DFT results

When ZnO (P63mc) (-1% biaxial strain in the (11-20) plane) is calculated with HSE06, the theoretical band gap is 2.41 eV. In experiments on unstrained ZnO (hexagonal, P63mc), the band gap is 3.35 eV.
When TaNbNi2 (P4/mmm) is calculated with PET-OMat-S (machine-learned potential), the minimum optical phonon frequency ω_min at the Γ point (imaginary modes negative) is 63.92 cm^-1.